Computed values

one Sn atom on a free-standing trigonal-prismatic (1H) WSe₂ monolayer missing one Se atom from its upper face (saddle-point geometry for through-sheet diffusion) was studied in r2SCAN+rVV10, where its deformation energy of the sheet equals 7.04 eV.

Within PBEsol, AlN:Lu (33.3 cat%), layered hexagonal structure with the layers fixed flat (unstressed, disorder represented by a single Al₃₂Lu₁₆N₄₈ quasirandom cell) (remark: not checked against measurements) is found to have an energy relative to the wurtzite phase of 130.6 meV per formula unit.

Within PBEsol, fcc Cu Σ3(112)[11̄0] symmetrical tilt grain boundary with Co solute (0.63 nm² per solute atom) (remark: only its sign in r2SCAN was checked against measurements) is found to have a Rice-Wang change in the work of separation per solute atom (negative if embrittling) (solute at its most stable site on either fracture surface) of 0.01 eV.

Within r2SCAN ΔSCF on r2SCAN+rVV10 geometries, an N atom (bonded to O and Co, and to Si and Co of the surface) of intact adsorbed Co(CO)3(NO) on pristine CoSi₂(111) terminated by a complete Si–Co–Si triple layer (coverage 0.91 × 10¹⁴ cm⁻²) (remark: not checked against measurements; at best metastable, as a reacted form is lower) is found to have a core-level N 1s binding-energy shift (relative to N bonded to O and Co in gaseous Co(CO)3(NO), after adding the adsorbate-free surface's work function) of -4.66 eV, an initial-state part of the N 1s shift (relative to N bonded to O and Co in gaseous Co(CO)3(NO), after adding the adsorbate-free surface's work function) of -1.65 eV and a final-state (screening) part of the N 1s shift (relative to N bonded to O and Co in gaseous Co(CO)3(NO), after adding the adsorbate-free surface's work function) of -3.01 eV.

Within B2GP-PLYP-D3(BJ)//ωB97X-D3(BJ), the gas-phase dissociative ionization e⁻ + CO(OH)2 → C(OH)2⁺ + O + 2 e⁻ (parent molecule: carbonic acid) (remark: this method's mean absolute error is over its lab check's limit) is found to have a thermochemical threshold energy at 0 K of 15.59 eV.

The band of the bend of SiH bonded to three Si (4 modes per cell) at the reacting site after the step SbH3(g) → SbH2* + H* (at two bonded surface atoms (bare Si and bare Si)) on otherwise H-terminated Si(110) (1.3 nm² supercell) was studied in r2SCAN+rVV10 (remark: not checked against measurements; this method's intensities are noisy on Si and Ge, and weak ones by twofold or more; the product may have lower forms), where its infrared intensity (per cell, field normal to the surface) equals 2.1 km/mol.

Within LAK on r2SCAN geometries, the 90 O atoms in amorphous InGaZnO_x (In/Ga/Zn molar ratio 5/1/6) (no defects, quench #3) (remark: such values missed their lab check; a learned potential made the glass) is found to have a mean size of the quadrupole coupling C_Q of ¹⁷O (over all) of 2.81 MHz, a mean size of the quadrupole coupling C_Q of ¹⁷O (over the 24 bonded to 3 metals) of 3.98 MHz and a mean size of the quadrupole coupling C_Q of ¹⁷O (over the 65 bonded to 4 metals) of 2.41 MHz.

a single Zr atom on free-standing graphene with a divacancy, 4 rim atoms replaced by N and O in turn (saddle-point geometry for through-sheet diffusion) was studied in r2SCAN+rVV10 (remark: the spin state depends on the k-mesh), where its Hirshfeld moment of Zr equals 1.10 μB and its net spin moment equals 2 μB.

polar orthorhombic (Pca21) ZrO2 with Mg on 3.12% of the cation sites and compensating vacancies on 1.56% of the O sites ((111) film at -3% biaxial strain, one quasi-random Zr31MgO63 cell) was studied in r2SCAN+rVV10, where its mean Bader charge of Mg equals 1.76 e, its mean Bader charge of Zr equals 2.68 e and its mean Bader charge of O equals -1.35 e.

gaseous SiHF2 (name: difluorosilyl radical) was studied in ωB97X-D3(BJ), where its Hirshfeld charge on the Si atom equals 0.44 e, its Hirshfeld charge on the H atom equals -0.05 e, its Hirshfeld charge on each F atom equals -0.20 e, its Hirshfeld spin population on the Si atom equals 0.77, its Hirshfeld spin population on the H atom equals 0.11 and its Hirshfeld spin population on each F atom equals 0.06.

Within ωB97X-D3(BJ), gaseous ZrH2Cl2⁻ (doublet, anion of: dichlorodihydridozirconium) is found to have a zero-point energy of 0.327 eV, a lowest harmonic wavenumber of 68 cm-1 and a highest harmonic wavenumber of 1544 cm-1.

A Ga atom (bonded to 4 O at 1.83 to 1.93 Å) in amorphous Ga-Zn-O with Ga:Zn = 1:5 (no defects, quench #1) was studied in LAK on r2SCAN geometries (remark: such values missed their lab check; a learned potential made the glass; the sign means little, as η is near 1), where its quadrupole coupling C_Q of ⁷¹Ga equals 13.7 MHz.